DFT results

* AgMg2AlTe4 (space group I-42m): QSGW with the vertex band gap by QSGW with the vertex 3.33 eV, least direct gap by QSGW with the vertex 3.33 eV